DFT results

Within r²SCAN, ThCr2Si2-type KNi2Se2 (I4/mmm) is found to have a mean Bader charge (K) of 0.80 e, a mean Bader charge (Ni) of 0.39 e and a mean Bader charge (Se) of -0.79 e. Within r2SCAN+rVV10, CuSmPbSe3 (Cmcm, #63) (remark: 4f levels left out) is found to have an energy above hull of 14 meV/atom, a density of 7.43 g/cm³ and a formation energy with spin-orbit coupling of -1.149 eV/atom.